Within harmonic transition-state theory on optB88-vdW//rev-vdW-DF2, P2* → 2 P* on Mo(110) (remark: the same calculation in rev-vdW-DF2 missed its lab check on barriers; no saddle was found on the path) is found to have a 300 °C reverse rate constant per site at unit coverages, log10(k/s⁻¹) of 1.2.